First-principles data

reaction TiCpCl2* → TiCpCl* + Cl* on Si-terminated C54-TiSi2(111) / optB88-vdW//rev-vdW-DF2 (remark: the same calculation in rev-vdW-DF2 missed its lab check) / activation barrier from the adsorbed reactant: 0.27 eV